Calculated properties

Compound & Space group & System & Functional & Remark & Result \\
\hline
interstitial O in amorphous In-Ga-Zn oxide (In:Ga:Zn = 2:3:1) & - & at a site where it rests at charge 0 as a peroxide ion, with O bonded to Ga at 1.94 Å, In at 2.12 Å, and O bonded to Ga at 2.00 Å, In at 2.61 Å & HSE & a learned potential made the glass; not checked against measurements, and a related check on crystals missed; one site in one model; includes a lasting rearrangement of the glass & transition level above valence band (0/-2) 1.11 eV \\
W substituting for Ni at the Σ5 (310)[001] symmetric tilt grain boundary in CsCl-type NiAl & - & 1.29 solute atoms per nm² & RPBE & not checked against measurements & segregation energy from the same sort of site in bulk NiAl (negative if bound) (most stable site) -1.17 eV \\
cyclic C(CHCH$_2$)CHCH(O)CHCHCH adsorbed on the Mo(111) surface & - & - & rev-vdW-DF2 & - & shortest bond from adsorbate C to surface Mo 2.24 Å; shortest bond from adsorbate O to surface Mo 2.12 Å; longest C-C bond length within the adsorbate 1.52 Å; C-O bond length within the adsorbate 1.48 Å \\
alpha-quartz SiO$_2$ & P3$_2$21, no. 154 & N at the O position (N$_{O}$), charge -1, C1 symmetry, local vibrational mode: the only one, an asymmetric Si-N-Si stretch & RPBE at r2SCAN's lattice & its lab check passed, but had no case like this & harmonic wavenumber 1277 cm-1 \\
WCl$_5$* + Al* -> WCl$_4$* + AlCl* on W (110) & - & - & rev-vdW-DF2 & this method puts whole depositions too far uphill & reaction energy (each species adsorbed separately) -0.71 eV \\
gas-phase electron-impact dissociative ionization e + NiHF → NiH⁺ + F + 2e & - & - & r2SCAN-D4//ωB97X-D3(BJ) & not checked against measurements & thermochemical threshold energy at 0 K 13.09 eV \\
Si dangling bond bonded to two O atoms and one Si atom near the interface between SiO$_2$ and Si(001) in model 2 & - & 0.9 Å into the amorphous SiO2 from interface 1, total charge 0, reaction: Si• + H2O → Si-OH + H & RPBE + transition-state theory with a kT/h prefactor & one path at one site in one model; the bonds that change differ from those named; not checked against measurements & log10 of the zero-point-corrected reverse rate per second (at 125 °C) 7.6; log10 of the zero-point-corrected reverse rate per second (at 400 °C) 10.0 \\
Si(100)-(2×1), with one H on each dimer atom & - & recoil ejection of H from the surface, kick 25° from the outward normal at a random open azimuth to the H atom, which has 1 H-Si bond to the surface and is outermost, 1.18 nm² cell at 0 K & HSE06 on r2SCAN geometries & the same calculation in r2SCAN missed its lab check on differences between elements' cohesive energies & frozen-atom removal energy (to take neutral H far away with every atom frozen) 3.49 eV \\